Computed values

r2SCAN gives the Ca-Rh-Ni-Zn compound Ca$_{2}$RhNiZn (#44) (at 6 GPa) a cell volume per atom of 18.1 Å³ per atom.
PET-OMat-S+D3(BJ) (machine-learned potential) gives Cd6 Mg1 Se6 Te1 (#160) a Voigt–Reuss–Hill shear modulus of 13.32 GPa, a Young's modulus (Voigt–Reuss–Hill average) of 36.56 GPa, an elastic constant C$_{11}$ of 69.62 GPa, an elastic constant C$_{12}$ of 38.48 GPa, an elastic constant C$_{13}$ of 34.40 GPa and an elastic constant C$_{33}$ of 74.80 GPa.
PBEsol gives the Ta-Ga compound Ta$_{2}$Ga (#139) a formation energy from the elements of -0.14 eV atom⁻¹.
vdW-DF3-opt1 predicts that Cl3 Li7 O2 (#139) (on the lattice of Li7O2Br3) has a theoretical lowest direct band-gap energy E$_{dir}$ of 4.897 eV.